Relaxed structures from a DFT study of the gas-phase ligand exchange Ni(acac)2 + Al(CH3)3 → Ni(acac)(CH3) + Al(acac)(CH3)2; acac: acetylacetonate

They can include metastable forms and fragments. Learned potentials proposed many of the starting structures.

A free molecule (6 C, 10 H, 1 Ni and 2 O atoms, triplet), relaxed in ωB97X-D3(BJ):
19
pbc="F F F"
Ni 1.042 1.43 -0.739
C 0.639 3.294 -1.118
H 0.772 3.501 -2.194
H 1.316 3.954 -0.548
H -0.399 3.539 -0.842
C 0.409 -0.726 2.801
H -0.166 -1.632 3.027
H 0.012 0.119 3.385
H 1.457 -0.869 3.107
C 0.373 -0.364 1.336
O 1.029 0.682 1.02
C -0.341 -1.179 0.438
H -0.858 -2.047 0.848
C -0.391 -0.993 -0.957
C -1.129 -1.992 -1.814
H -0.427 -2.421 -2.546
H -1.91 -1.464 -2.384
H -1.585 -2.799 -1.226
O 0.157 -0.034 -1.593

A free molecule (6 C, 10 H, 1 Ni and 2 O atoms, singlet), relaxed in ωB97X-D3(BJ):
19
pbc="F F F"
Ni -1.3 -1.351 -0.126
C -1.983 -2.759 0.962
H -1.19 -3.478 1.224
H -2.777 -3.297 0.407
H -2.414 -2.364 1.896
C 1.666 0.625 1.999
H 1.072 0.853 2.897
H 2.317 1.477 1.763
H 2.284 -0.256 2.233
C 0.729 0.279 0.866
O -0.041 -0.708 1.104
C 0.769 1.038 -0.319
H 1.487 1.856 -0.371
C -0.052 0.812 -1.438
C 0.08 1.69 -2.658
H 0.847 2.466 -2.538
H -0.892 2.163 -2.864
H 0.327 1.06 -3.526
O -0.93 -0.107 -1.512

The products' complex (1 Al, 13 C, 23 H, 1 Ni and 4 O atoms, triplet), relaxed in ωB97X-D3(BJ):
42
pbc="F F F"
Ni -0.547 0.025 0.988
C -3.066 3.464 1.725
H -3.709 3.959 0.981
H -2.508 4.252 2.256
H -3.678 2.904 2.443
C -2.085 2.535 1.046
O -2.033 1.357 1.439
C -1.28 3.111 -0.011
H -1.395 4.183 -0.177
C -0.436 2.44 -0.858
C 0.319 3.154 -1.943
H 1.4 3.049 -1.758
H 0.102 2.684 -2.915
H 0.065 4.221 -1.992
O -0.238 1.145 -0.794
C 1.647 -3.188 -1.064
H 1.842 -4.238 -0.812
H 2.593 -2.626 -1.025
H 1.267 -3.127 -2.096
C 0.657 -2.555 -0.127
O 0.345 -1.311 -0.398
C 0.116 -3.252 0.923
H 0.432 -4.29 1.039
C -0.88 -2.775 1.859
C -1.42 -3.793 2.839
H -2.216 -3.344 3.445
H -1.802 -4.678 2.306
H -0.604 -4.132 3.497
O -1.322 -1.615 1.925
Al 0.887 -0.052 -1.636
C 1.012 0.597 2.089
H 0.73 0.671 3.154
H 1.846 -0.124 2.007
H 1.386 1.586 1.768
C 0.191 -0.505 -3.411
H 0.766 -1.317 -3.889
H 0.239 0.354 -4.104
H -0.863 -0.83 -3.373
C 2.763 0.439 -1.376
H 2.948 0.774 -0.341
H 3.447 -0.405 -1.573
H 3.081 1.252 -2.053

An intermediate (1 Al, 13 C, 23 H, 1 Ni and 4 O atoms, triplet), relaxed in ωB97X-D3(BJ):
42
pbc="F F F"
Ni -0.209 0.882 -0.11
C -3.823 2.677 1.111
H -4.737 2.261 1.554
H -3.379 3.411 1.801
H -4.076 3.212 0.183
C -2.793 1.617 0.795
O -1.712 2.049 0.293
C -3.095 0.266 1.07
H -4.065 0.057 1.521
C -2.278 -0.842 0.77
C -2.777 -2.232 1.094
H -2.071 -2.706 1.793
H -2.778 -2.835 0.173
H -3.783 -2.231 1.533
O -1.126 -0.801 0.236
C -0.691 0.263 -4.338
H -1.328 1.15 -4.448
H 0.071 0.234 -5.13
H -1.319 -0.637 -4.444
C -0.064 0.246 -2.964
O -0.574 0.982 -2.093
C 1.058 -0.631 -2.762
H 1.36 -1.258 -3.602
C 1.806 -0.707 -1.612
C 2.983 -1.63 -1.484
H 2.785 -2.349 -0.673
H 3.183 -2.174 -2.415
H 3.873 -1.049 -1.197
O 1.559 0.031 -0.56
Al 2.086 0.085 1.242
C 0.636 1.336 1.977
H 0.605 2.415 1.759
H -0.362 1.019 2.319
H 1.25 1.273 2.901
C 3.823 1.006 1.291
H 4.147 1.205 2.327
H 3.794 1.98 0.772
H 4.628 0.414 0.822
C 1.887 -1.718 1.998
H 1.754 -1.676 3.094
H 0.995 -2.221 1.586
H 2.758 -2.372 1.816

The reactants' complex (1 Al, 13 C, 23 H, 1 Ni and 4 O atoms, triplet), relaxed in ωB97X-D3(BJ):
42
pbc="F F F"
Ni 0.448 -0.21 -0.002
C -2.819 2.358 1.369
H -3.854 2.163 1.677
H -2.284 2.869 2.184
H -2.813 3.036 0.501
C -2.086 1.097 1.006
O -0.852 1.283 0.609
C -2.697 -0.131 1.079
H -3.743 -0.146 1.388
C -2.088 -1.412 0.821
C -2.969 -2.628 0.993
H -2.376 -3.542 0.87
H -3.77 -2.604 0.236
H -3.45 -2.618 1.983
O -0.907 -1.606 0.475
C 3.324 -2.903 -1.541
H 3.091 -3.751 -0.879
H 3.532 -3.274 -2.553
H 4.222 -2.412 -1.136
C 2.172 -1.925 -1.502
O 1.903 -1.458 -0.352
C 1.503 -1.606 -2.699
H 1.855 -2.088 -3.611
C 0.412 -0.721 -2.816
C -0.198 -0.487 -4.18
H -0.133 0.586 -4.419
H 0.294 -1.068 -4.972
H -1.267 -0.748 -4.142
O -0.13 -0.076 -1.868
Al 0.731 1.832 1.476
C 1.088 0.107 2.437
H 1.251 -0.879 1.964
H 2.035 0.297 2.975
H 0.302 -0.051 3.196
C 1.871 1.929 -0.16
H 1.518 2.759 -0.795
H 2.057 1.089 -0.854
H 2.877 2.193 0.214
C 0.514 3.433 2.582
H -0.136 3.258 3.457
H 1.488 3.772 2.977
H 0.089 4.28 2.015
